Within r2SCAN+U, Y6CoV5O24 (space group F222, #22) is found to have an energy relative to competing phases of 45 meV/atom. Mn3AlC (space group Cmcm) was studied in DFT-r2SCAN, where its shear modulus G equals 95 GPa and its Young's modulus equals 230 GPa. Within DFT-r2SCAN, Co5Al4Si6 (space group R-3m) is found to have a magnetic moment of 0.00 Bohr magnetons per atom. Zr2Co2Ga3Al7 (space group Cmm2) was studied in DFT-r2SCAN, where its formation energy per atom equals -0.49 eV per atom. Within DFT-r2SCAN, C15b LaMgNi4 is found to have a shear modulus G of 48 GPa and a Young's modulus of 127 GPa. Hf3Al3N (space group Fd-3m, #227) was studied in DFT-r2SCAN, where its magnetic moment equals 0.00 Bohr magnetons per atom. A (10-13)-oriented surface of WRe3C2 (space group P-6m2, #187) was studied in DFT-r2SCAN, where its γ_surf equals 3.90 J m-2. CaAg2(CO3)2 (space group R-3, #148) was studied in DFT-r2SCAN, where its mean atomic volume equals 12.5 A^3/atom.